Calculated properties

At the r²SCAN+U level, monoclinic Ba₂Pr₂Co₄O₁₁ (barium praseodymium cobalt oxide) in P2/m, no. 10 shows a nearest-neighbour Co–O distance of 1.81 Å, a nearest-neighbour Pr–O distance of 2.55 Å and a nearest-neighbour Ba–O distance of 2.78 Å.